Computed values

Formula, Space group, Case, Method, Remark, Result, experiment
MoN, P63/mmc, -, PET-OMat-S (machine-learned potential), -, formation enthalpy -0.48 eV per atom, "MoN (phase not stated): formation enthalpy = -70 kJ/mol, or -0.363 eV/atom"
tetragonal SrLaPd4Ge4, P4/mmm, 1 + 1 superlattice, r2SCAN, -, density ρ 7.953 g/cm³; mean nearest-neighbour (NN) spacing 2.695 Å; cell parameter a 4.385 Å; c-axis lattice parameter 10.23 Å; mean nearest-neighbour (NN) distance of lanthanum for a coordination number of 16 3.356 Å; mean nearest-neighbour (NN) distance of strontium for a coordination number of 16 3.373 Å, -
rhombohedral InGaO3, R3c, -, PBEsol, -, harmonic average of the effective mass of holes over crystal directions 1.524 m_0, -
orthorhombic calcium diantimonide (CaSb2), Cmcm, -, MACE-MPA-0 (machine-learned potential), -, cell volume per atom 28.9 Å^3/atom, -
orthorhombic VGeO4, Cmmm, 1 + 1 superlattice, r2SCAN, -, net magnetization 0.17 Bohr magnetons per atom, -
orthorhombic NiPdGe2, Pmn21, 2 + 2 superlattice, PBE, -, mean nearest-neighbour (NN) distance of palladium for a coordination number of 10 2.736 Å, -
zinc thioaluminate (ZnAl2S4), -, sheet, HSE06, doubtful, electron work function 3.19 eV, -
orthorhombic Cd2Sn2SSe2Te, Pmm2, 2 + 2 superlattice, MACE-MPA-0 (machine-learned potential), -, highest zone-center phonon frequency of the computed cell 163.5 1/cm, -
indium monotelluride (InTe), -, sheet, HSE06, -, computed VBM–CBM gap 2.35 eV, -
Al2SeS, -, "sheet, two layers, parallel, Se over Al", PW91, doubtful, conduction band minimum below the vacuum level 4.14 eV, -
MgZnO2, P3m1, -, PBE+D3, doubtful: it includes the strain energy of another functional's geometry, formation enthalpy -2.04 eV per atom, -
rhombohedral Li2TaNbO6, R3, 1 + 1 superlattice, HSE06@PBE, -, computed VBM–CBM gap 5.53 eV, -
wurtzite aluminum arsenide, -, -, PBE+D3, -, effective mass of electrons 0.30 m_0, "AlAs (F-43m): electron mass = 0.35 m_e (density-of-states, approximate)"
trigonal TiNbCN, P3m1, -, r²SCAN+rVV10, -, formation enthalpy -1.23 eV per atom, -
monoclinic InAlO3, Cm, -, PBEsol, -, effective mass of electrons 0.27 m_0, -
niobium disulfide (NbS2), -, "sheet, two layers, parallel, S over a hollow", PBE+D3(BJ), -, density of states within about 0.2 eV of the Fermi energy 0.848 states/eV per atom; interlayer binding energy of the bilayer 0.524 J m-2, -